{"formula": "LiScHf4Zr15O39", "sg": "P1", "case": "(10-1) surface", "xc": "r²SCAN", "surface energy per unit area [J/m^2]": 1.34}
{"formula": "AgBiF4", "sg": "I41/amd", "case": "(213) surface", "xc": "r²SCAN", "surface energy per unit area [J/m^2]": 0.38}
{"formula": "Fe2GaIr4Li(1 0 3) surface", "sg": "I41/amd, tetragonal", "xc": "r²SCAN", "surface energy per unit area [J/m^2]": 2.44}
{"formula": "Si4Y3(1 1 4) surface", "sg": "Cmcm, orthorhombic", "xc": "r2SCAN+rVV10", "surface energy per unit area [J/m^2]": 1.26}
{"formula": "NiTe3(0 0 1) surface", "sg": "Pnnm, orthorhombic", "case": "NSP calculation", "xc": "r2SCAN+rVV10", "surface energy per unit area [J/m^2]": 0.41}
{"formula": "BNTi2(2 0 -1) surface", "sg": "Cm, monoclinic", "xc": "r²SCAN", "surface energy per unit area [J/m^2]": 2.58}
{"formula": "Ba2O3Ru(0 0 1) surface", "sg": "Immm, orthorhombic", "xc": "r²SCAN", "surface energy per unit area [J/m^2]": 0.54}
{"formula": "Ge3O8Sn(1 0 1) surface", "sg": "P-421m, tetragonal", "xc": "r²SCAN", "surface energy per unit area [J/m^2]": 0.99}
{"formula": "Mg2RhTe3(10-10) surface", "sg": "P63/mmc, hexagonal", "xc": "r²SCAN", "surface energy per unit area [J/m^2]": 0.37}
{"formula": "Se2SnSr(1 0 1) surface", "sg": "C2/m, monoclinic", "xc": "r2SCAN+rVV10", "surface energy per unit area [J/m^2]": 0.36}
{"formula": "B2CdO5Sr(2 2 1) surface", "sg": "C2/c, monoclinic", "xc": "r²SCAN", "surface energy per unit area [J/m^2]": 0.76}
{"formula": "Cs3I5Mg(1 0 1) surface", "sg": "I4/mcm, tetragonal", "xc": "r2SCAN+rVV10", "surface energy per unit area [J/m^2]": 0.20}